First-principles data

When the reaction Mo(cyclo[CCHCHCHCHCH])* → Mo* + cyclo[CCHCHCHCHCH]* on Si-terminated hexagonal MoSi2(10-11) is calculated with optB88-vdW//rev-vdW-DF2 (remark: this method puts whole depositions too far uphill), the reaction energy (each species adsorbed separately) is 1.11 eV.
We ran r2SCAN+rVV10 on the reaction HfI4 → HfI3* + I* at a full inhibitor layer of trimethoxy(propyl)silane (bound by Si(nPr)(OMe)3 → SiC6H15O3* + ½ H2; 1.9 per nm²) on clean Ru(0001) (surface cell area 1.57 nm²) (remark: not checked against measurements; other bonds change too; the inhibitors move aside, over an unknown barrier) and found that its reaction energy (from the separated reactants to the adsorbed products) is -3.14 eV.
When the reaction Si-N + HF → Si-F + H-N of one molecule with one Si-N bond in hydrogenated a-SiCN containing 21 atom % H (Si46N32C26H28 supercell) (averaged over 2 representative bonds) is calculated with r2SCAN+rVV10 (remark: this method missed its lab check on reaction energies; the glass is a bond-switching model; this glass's gap and easiest reactions may be those of defects; many such bonds gave no path; at some sites the attacked bond doesn't fully break), the reaction energy (from the free gas and the empty glass, negative if favourable) is 0.24 eV.
We ran rev-vdW-DF2 on the reaction CH2CHC* → CHCHC* + H* on Si-terminated HfSi(210) (axes b < c < a) (remark: not checked against measurements) and found that its reaction energy (each species adsorbed separately) is 0.15 eV.
We ran HSE06-D3(BJ)//r2SCAN+rVV10 on the reaction PHC(CH3)3* → PH2* + CH2C(CH3)2(g) (β-hydride elimination; the group's β H atom goes to the P atom that bore the alkyl) at the two atoms of one dimer (Ge-PHC(CH3)3 and Ge-H) on otherwise H-terminated Si(001)-(2×1) with a top layer of Ge (2.36 nm² supercell) (remark: not checked against measurements) and found that its reaction energy (to the separated products) is 1.23 eV, its reaction energy (to the adsorbed products, before desorption) is 0.98 eV and its desorption energy of the gaseous product is 0.25 eV.
When the reaction Hf(NMe2)4 → HfC8H24N4(H)* (in which the surface's O-H bond parts, with what it took from the surface in brackets; Hf(NMe2)4 = tetrakis(dimethylamido)hafnium) at a full inhibitor layer of pyrrole (bound by pyrrole + OH* → C4H4N* + H2O; 3.3 per nm²), less one molecule per cell, on a-HfO2 with a surface OH coverage of 6.7 per nm² (surface cell area 1.19 nm²) is calculated with rev-vdW-DF2//r2SCAN+rVV10 (remark: not checked against measurements; a product has no bond to the surface, and might desorb; one patch of a glass that a learned potential made), the reaction energy (from the separated reactants to the adsorbed products) is -1.66 eV.
When the reaction B-N + HF → B-F + H-N of one molecule with one B-N bond in SiBCN glass (H atomic fraction 8%, model stoichiometry Si28B24N54C8H10) (at one 1.44 Å bond picked for a low transition state, with the attacked B bonded to 3 N, and the leaving N to 1 H, 1 B and 1 Si at angles of 116° and 118° to the bond) is calculated with PBE0-D3(BJ) on r2SCAN+rVV10 geometries (remark: the same calculation in r2SCAN+rVV10 missed its lab check on reaction energies; the glass is a bond-switching model; this glass's gap and easiest reactions may be those of defects; the attacked bond doesn't fully break), the reaction energy (from the free gas and the empty glass, negative if favourable) is -0.95 eV.
We ran RPBE//rev-vdW-DF2 on the reaction SiC* → C* + Si* on Al-terminated γ-TiAl(110) (remark: not checked against measurements) and found that its reaction energy (each species adsorbed separately) is 0.57 eV.
We ran r2SCAN on r2SCAN+rVV10 geometries on the reaction Si-O + H2O → Si-OH + H-O of one molecule with one Si-O bond in organosilicate glass (SiCOH) with two methyl groups to three Si (modelled as Si27C18O45H54) (mean over 3 typical bonds) (remark: the same calculation in r2SCAN+rVV10 missed its lab check on reaction energies; the glass is a bond-switching model) and found that its reaction energy (from the free gas and the empty glass, negative if favourable) is 0.18 eV.
We ran r2SCAN+rVV10 on the reaction Sc (adatom) + In (top layer) → Sc (top layer) + In (adatom) (an adatom's exchange into the top layer) on clean InN(10-10) surface (1.61 nm² supercell) (remark: not checked against measurements) and found that its reaction energy is -1.67 eV.
When the elementary step SiBr2* → SiBr* + Br* on the Si-terminated (210) surface of TiSi (cell with b < c < a) is calculated with optB88-vdW//rev-vdW-DF2 (remark: not checked against measurements), the reaction energy (each species adsorbed separately) is -0.01 eV.
We ran RPBE//rev-vdW-DF2 on *SiHCl3 → *SiCl3 + *H over Rh(111) (remark: not checked against measurements) and found that its reaction energy (each species adsorbed separately) is -1.54 eV.
When *Al(CH3)Cl2 → *Al(CH3)Cl + *Cl over Cu(111) is calculated with rev-vdW-DF2 (remark: this method puts whole depositions too far uphill), the reaction energy (each species adsorbed separately) is 0.21 eV.
We ran optB88-vdW//rev-vdW-DF2 on the reaction SiFCH3* → CH3* + SiF* on Ni-terminated δ-Ni2Si(100) (axes b < a < c) (remark: not checked against measurements) and found that its reaction energy (each species adsorbed separately) is 0.22 eV.
When the reaction Zr(NMe2)4 → ZrC8H24N4* (in which the surface's N-Si bond parts; Zr(NMe2)4 = tetrakis(dimethylamido)zirconium) on non-crystalline Si3N4 with 4.3 surface NH2 and 4.3 surface NH per square nanometer (surface cell area 1.16 nm²) is calculated with HSE06-D3(BJ)//r2SCAN+rVV10 (remark: not checked against measurements; its edge-sharing tetrahedra may be unusually reactive; one patch of a glass that a learned potential made; other bonds change too; the slab has a lower form), the reaction energy (from the separated reactants to the adsorbed products, with the surface annealed) is -2.03 eV.
When dissociation of adsorbed SiCl2 into SiCl* and Cl* on Si-terminated Mo3Si(110) is calculated with rev-vdW-DF2 (remark: not checked against measurements), the reaction energy (each species adsorbed separately) is 0.01 eV.
When dissociation of adsorbed CH3NH2 into CH2NH2* and H* on Si-terminated NiSi2(111) is calculated with RPBE//rev-vdW-DF2 (remark: not checked against measurements), the reaction energy (each species adsorbed separately) is 0.28 eV.
We ran r2SCAN+rVV10 on the reaction [C4H4N]* + MoO2Cl2 → Cl* + [C4H4N]MoO2Cl* at a full inhibitor layer of pyrrole (bound by pyrrole → C4H4N* + ½ H2; 4.6 per nm²) on clean Mo(110) (surface cell area 1.54 nm²) (remark: not checked against measurements) and found that its reaction energy (from the separated reactants to the adsorbed products) is -0.60 eV.
We ran optB88-vdW//rev-vdW-DF2 on dissociation of adsorbed SiFI into SiI* and F* on Si-terminated NbSi2(10-12) (remark: not checked against measurements; a pose with a barely broken bond is lower) and found that its reaction energy (each species adsorbed separately) is -0.39 eV.
When the splitting of SiH3SiHSiH3* into SiH3SiH* and SiH3* on the CoSi2(111) surface with silicon as the outermost layer is calculated with r2SCAN+rVV10//rev-vdW-DF2 (remark: not checked against measurements; a bond is so stretched that an adsorbate may be little more than its pieces), the reaction energy (each species adsorbed separately) is -0.19 eV.
We ran r2SCAN+rVV10//rev-vdW-DF2 on the reaction CH3C(O)CC(CH3)O* → CH3CCC(CH3)O* + O* on Al/Rh-terminated RhAl(110) (remark: not checked against measurements) and found that its reaction energy (each species adsorbed separately) is -0.25 eV.
When CHNH2(ads) → CHNH(ads) + H(ads) on Si-terminated IrSi(011) (axes b < a < c) is calculated with RPBE//rev-vdW-DF2 (remark: not checked against measurements), the reaction energy (each species adsorbed separately) is -0.34 eV.
When the reaction CH2C* → CH2* + C* on Hf/N-terminated HfN(100) is calculated with optB88-vdW//rev-vdW-DF2 (remark: not checked against measurements; the program warned about an electronic state), the reaction energy (each species adsorbed separately) is 0.65 eV.
We ran r2SCAN+rVV10 on the reaction [C2H5O]* + MoCl5 → Cl* + [C2H5O]MoCl4 at a full inhibitor layer of ethanol (bound by EtOH + OH* → C2H5O* + H2O; 5.4 per nm²) on a-Al2O3 with a surface OH coverage of 7.2 per nm² (surface cell area 1.11 nm²) (remark: not checked against measurements; one patch of a glass that a learned potential made; the slab has a lower form) and found that its reaction energy (from the separated reactants to the separated products) is -0.47 eV.